At the r2SCAN level, a (110) slab of Hf<sub>5</sub>Pd<sub>3</sub> (P4/mmm) shows a vacuum work function of 3.87 eV.
At the r2SCAN level, the (100) surface of Pt2Zn (P2/m) shows a vacuum work function of 5.14 eV.